{"formula": "Zr segregant at the Al-terminated Mo(110)/α-Al2O3(0001) coincidence interface", "case": "minimum-energy site, areal solute density 1/0.77 nm⁻², commensurate 11:4 surface cells, θ = 7.1°, ε(Al2O3) = 2.4%, -3.9%", "xc": "r2SCAN", "remark": "an idealized interface, with no sites tried inside the Al2O3", "shortest Zr-O distance from the solute [Å]": 1.97, "Bader charge of the Zr solute [e]": 2.04, "Voronoi volume of the Zr solute [Å³]": 14.2}